DFT results

formula & system & method & remark & s-like net spin within the atom's PAW radius [electrons] & atomic p spin population (PAW sphere) [electrons] & local d spin magnetization in the PAW sphere [electrons] \\
\hline
low-density a-InGaZnO4 model with ρ = 5.53 g·cm⁻³ & In atom (neighbours O at 2.08, 2.15, 2.25 and 2.30 Å; nearest metal Zn at 2.91 Å; 3.59 Å from the defect) with the most spin in its sphere at an O vacancy holding one H (charge 0; as H on metal; the missing O was bonded to 2 In and 1 Ga; nearest metals Ga at 1.7 Å, In at 2.6 Å, Ga at 2.9 Å, Zn at 3.2 Å and Ga at 3.5 Å) & LAK on r²SCAN geometries & a learned potential made the glass; it may ionize in a larger cell; this form is never the stable one in HSE06 & 0.161 & 0.054 & -0.006 \\
amorphous In-Ga-Zn-O (In:Ga:Zn = 2:1:1) & In atom (neighbours O at 2.08, 2.11, 2.20, 2.20 and 2.32 Å; nearest metal Zn at 3.14 Å; 2.27 Å from the defect) at an O vacancy (charge +1; the missing O was bonded to 2 In and 2 Zn; nearest metals Zn at 2.2 Å, In at 2.2 Å, In at 2.3 Å, Zn at 2.5 Å and Zn at 3.5 Å) & r2SCAN & a learned potential made the glass; it may ionize in a larger cell; this form is never the stable one in HSE06 & 0.029 & 0.020 & 0.007 \\
a-Ga-Zn-O (cation ratio Ga:Zn = 1:1) & Ga atom (neighbours O at 1.81, 1.83, 1.87 and 1.90 Å; nearest metal Zn at 3.05 Å; 4.19 Å from the defect) at an O vacancy (charge +1; the missing O was bonded to 2 Ga and 1 Zn; nearest metals Ga at 1.6 Å, Zn at 2.6 Å, Ga at 2.7 Å, Ga at 3.1 Å and Zn at 3.2 Å) & LAK on r²SCAN geometries & a learned potential made the glass; this form is never the stable one in HSE06 & 0.005 & 0.006 & 0.002 \\
a-Ga-Zn-O (cation ratio Ga:Zn = 5:1) & Ga atom (neighbours O at 1.80, 1.83 and 1.84 Å; nearest metal Ga at 2.51 Å; 4.83 Å from the defect) with the most spin in its sphere at an O vacancy holding one H (charge 0; as H on metal; the missing O was bonded to 3 Ga; nearest metals Ga at 1.7 Å, Ga at 1.8 Å, Ga at 2.4 Å, Ga at 3.4 Å and Ga at 3.7 Å) & HSE06 on r²SCAN geometries & a learned potential made the glass; this form is never the stable one in HSE06 & 0.065 & 0.120 & 0.019 \\